PBEsol run on RuZn4Cd2 [I4/mmm] finished: near-Fermi-level density of states (DOS, window half-width ≈ 0.4 eV) = 0.369 states/eV per atom, G_VRH = 47.89 GPa, Young's modulus (Voigt–Reuss–Hill average) = 125.2 GPa, Γ-point frequency of the computational cell's topmost phonon branch = 239.2 1/cm, excess enthalpy over a mechanical mixture of Fm-3m RuZn6 and Fm-3m RuCd6 = 62.25 meV per atom, polycrystalline Poisson's ratio ν (Hill average) = 0.307
r2SCAN run on Y2SnC [R-3m] finished: lattice parameter along the a axis = 3.635 angstrom, c-axis length = 23.57 angstrom
HSE06 run on Co2TeO3Cl2 [P21/m], sheet, 1 layer finished: largest local spin magnetic moment μ_spin = 2.668 μB
optB88-vdW run on Nb2C [P-3m1] finished: near-Fermi-level density of states (DOS, window half-width ≈ 0.2 eV) = 0.485 states/eV per atom